Simulation summary

| Formula | Symmetry | Theory | Result |
|---|---|---|---|
| TaNbC2 | R3m | optB86b-vdW | formation energy -0.62 eV atom⁻¹ |
| Mo5V3 | P4/mmm, #123 | OFR2 | DOS near E_F (about ±0.2 eV) 0.576 states/eV per atom |